First-principles data

Rb2AsOF5 (I4mm) / DFT-r2SCAN / volume per atom: 17 Å³ per atom
tetragonal LaPdSiSn$_{2}$ (No. 107) / DFT-r2SCAN / volume per atom: 23 Å³ per atom
rhombohedral ClFILa (No. 160), (0001) biaxial strain, ε = -0.75% / PBEsol+D3 / E(ε) − E(0): 1.226 meV atom⁻¹ / mean in-plane stress σ$_{∥}$ (positive = tensile): -1.042 GPa
trigonal Cu$_{2}$P$_{2}$PbSr (No. 164) / PET-OMat-S (machine-learned potential) / polycrystalline shear modulus in the Voigt-Reuss-Hill approximation: 38.35 GPa / aggregate Young's modulus Y (VRH): 96.95 GPa / elastic tensor component C$_{11}$: 137.3 GPa / elastic tensor component C$_{12}$: 42.93 GPa / elastic tensor component C$_{13}$: 43.36 GPa / elastic tensor component C$_{33}$: 92.71 GPa
trigonal AsSbZn (No. 156), cell parameters taken from HgSbAs / r²SCAN+D4 / D(E) averaged from about 0.2 eV below to about 0.2 eV above E$_{F}$: 0.362 states/eV per atom / avg. Fermi velocity v$_{F}$: 8.193 10⁵ m/s
hexagonal Au$_{2}$Ta (No. 194), cell parameters taken from TaRh$_{2}$ / HISS+SOC / D(E) averaged from about 0.2 eV below to about 0.2 eV above E$_{F}$: 0.408 states/eV per atom
trigonal Al$_{3}$B$_{2}$InSb$_{6}$ (No. 156) / N12 / calculated band gap: 0.0 eV
trigonal OTi$_{6}$ (No. 162) / BEEF-vdW / D(E) averaged from about 0.2 eV below to about 0.2 eV above E$_{F}$: 0.782 states/eV per atom